Simulation summary

We ran optB88-vdW//rev-vdW-DF2 on the reaction Rh(MeCp)(chd)* → Rh(MeCp)* + chd* on Rh(111) precovered with 7.6 CO per nm² (1.57 nm² cell, chd: 1,3-cyclohexadiene) (remark: the same calculation in rev-vdW-DF2 missed its lab check on clean surfaces' barriers; the barrier may be too high, as the path starts above the reactants' lowest state) and found that its activation barrier from the adsorbed reactant is 1.16 eV.
We ran rev-vdW-DF2 on CH2CHCH2-precovered Ir(211) (1.8 CH2CHCH2 per nm²) with adsorbed COOH (supercell area of 1.09 nm²) and found that its shortest bond from adsorbate O to surface Ir is 2.12 Å, its shortest bond from adsorbate C to surface Ir is 1.98 Å, its longest O-C bond length within the adsorbate is 1.35 Å and its O-H bond length within the adsorbate is 0.98 Å.
We ran r²SCAN+rVV10 on lanthanum-doped HfO2 in the polar Pca2_1 phase, La on 6.25% of cation sites with compensating V_O on 1.56% of O sites ((111) film, equibiaxial strain +1%, one SQS realization, cell contents Hf30La2O63) and found that its mean polar displacement of the anions from their fluorite sites is 0.268 Å.
We ran r²SCAN+rVV10 on a surface O atom (bonded to H and 2 Ti; level with the adsorbate-free surface's top heavy atom) beside the adsorbed product of the step H2O → OH* + H* (H2O dissociates at a bond to H) on clean rutile TiO2(110) surface (surface coverage 0.87 nm⁻²) (remark: the product may have lower forms) and found that its bond length O-H is 0.96 Å, its shortest bond length O-Ti is 2.01 Å and its longest bond length O-Ti is 2.02 Å.
We ran r²SCAN+rVV10 on S-covered Ge(100) at 1.6 S atoms/nm², starting from the clean p(2×2) buckled-dimer surface (1.28 nm² supercell) (remark: a rebuilt layer, which a real surface needn't reach; this method missed its lab check on level shifts) and found that its highest occupied level of the slab's upper half (relative to vacuum) is -5.16 eV and its lowest unoccupied level of the slab's upper half (relative to vacuum) is -4.53 eV.
When a boron–scandium defect pair (B(Ga)–Sc(Ga)) in hexagonal GaN (charge +1, spin 1/2, about Cs symmetry, nucleus: B with 3 N at 1.49 to 1.53 Å, part of the defect, 2.82 Å from the atom with the most spin) is calculated with PBEsol on HSE06 geometries, the isotropic ¹¹B hyperfine coupling a is 0.72 MHz, the axial ¹¹B hyperfine coupling b (A∥ = a + 2b) is 0.51 MHz, the quadrupole coupling eQVzz/h of ¹¹B is 3.29 MHz and the net spin on the atom (in its Voronoi cell) is 0.001 electrons.
We ran transition-state theory on rev-vdW-DF2 with r²SCAN+rVV10's prefactor on a single germanium adatom on a bare AlN(10-10) surface (remark: the same calculation in r2SCAN+rVV10 missed its lab check on barriers; assumes that the spin changes freely along the path) and found that its rate per path of hopping in the easiest direction (25 °C) is 1.5e+09 s⁻¹, its rate per path of hopping in the easiest direction (100 °C) is 6.7e+09 s⁻¹, its rate per path of hopping in the easiest direction (250 °C) is 3.7e+10 s⁻¹ and its rate per path of hopping in the easiest direction (400 °C) is 9.7e+10 s⁻¹.
We ran DFT-HSE06 on a fluorine–lanthanum defect pair (F(O)–La(Hf)) in ordered Hf0.5Zr0.5O2 (Pc, #7) (ordered alloy, ground-state structure in each charge state) (remark: not checked against measurements) and found that its relaxation volume (charge 0) is 13.7 Å³, its slope of the formation energy with tensile biaxial strain in the (001) plane (charge 0) is -251 meV/% and its slope of the formation energy with tensile strain under uniaxial stress along [100] (charge 0) is -67 meV/%.